Computed values

ordered KI0.25Cl0.75 (Pm-3m) by GGA-PBEsol → relative permittivity ε_r (electronic contribution, averaged over directions) 2.510, orientationally averaged refractive index in the long-wavelength limit 1.584, refractive index difference n_e − n_o 0.000
MoReS2Se2 (P2_1/m), 2D form, 1-layer slab by PBE+D3(BJ) → work function Φ 4.35 eV
ordered Na0.25Li0.75Cl (Pm-3m) by LDA → modulus of rigidity (Hill average) 25.78 GPa, VRH-averaged elastic modulus E 63.58 GPa, alloy formation enthalpy from the Fm-3m parent compounds LiCl and NaCl 34.27 meV/atom, isotropic Poisson ratio (VRH) 0.233, polycrystalline P-wave velocity 5.697 km s⁻¹, shear sound speed (polycrystalline) 3.361 km s⁻¹
ordered W0.5Mo0.5Te2 (Cm), 2D form, 1-layer slab by LDA → valence band maximum below the vacuum level 5.06 eV
ordered In0.5Ga0.5N (P3m1) by GGA-PBE → lattice parameter a 3.393 angstrom, c-axis lattice parameter 5.553 angstrom
Ba5Ta2Nb2O15 (P-3m1) by HSE06@PBE → theoretical band gap 5.00 eV
GaAl2P3 (P3m1), Zn(Ga) defect, site fraction 1/4 by LDA → lattice parameter a 3.820 angstrom, c-axis lattice parameter 9.422 angstrom, ⟨d_NN⟩ (dopant site, 4-fold coordination) 2.327 angstrom, ΔV/V (per-atom volumes) -0.323 %
CdMnS2 (11-20) (R3m), film thickness 6.1 Å by PET-OMat-S (machine-learned potential) (remark: not the ground state) → specific surface energy 0.43 J/m²
In4Te2SeS, sheet by GGA-PBE → mean in-plane stiffness (2D Young's modulus) 42.54 N/m
ordered W0.5Mo0.5SSe (Cm) by r2SCAN+D3(BJ) → lattice parameter a 12.91 angstrom, cell length b 3.234 angstrom, c-axis lattice parameter 5.605 angstrom, mass density 7.208 g/cm^3, mean nearest-neighbour distance 2.444 angstrom, lattice parameter β (conventional cell) 98.97 °
ordered MgSn0.5Si0.5N2 (100) (I-4), film thickness 4.7 Å by GGA-PBE → specific surface energy 1.54 J/m²
ordered In0.5Ga0.5P0.5Sb0.5 (11-20) (R3m), film thickness 4.3 Å by LDA → CBM depth below vacuum 3.78 eV
A15 Nb3Si (Pm-3n), neutral Nb vacancy, 32-atom cell, Nb-rich by GGA-PBEsol (remark: doubtful: it includes the strain energy of another functional's geometry) → defect formation enthalpy ΔH_f 2.39 eV
NaLaOSe (R3m), As substituting for Se, 1 in 13 by optB88-vdW (remark: doubtful: it includes the strain energy of another functional's geometry) → substitutional energy 2.88 eV
SnGe3Si8 (P3m1), P substituting for Si (site 4 of 8), 1 in 24 by revPBE (remark: doubtful) → total magnetization of the cell 0.298 Bohr magnetons, highest spin magnetic moment among all atomic sites 0.008 Bohr magnetons
B1 MgO, Zn(Mg) defect, site fraction 1/16 by LDA (remark: doubtful: it includes the strain energy of another functional's geometry) → substitutional energy 2.97 eV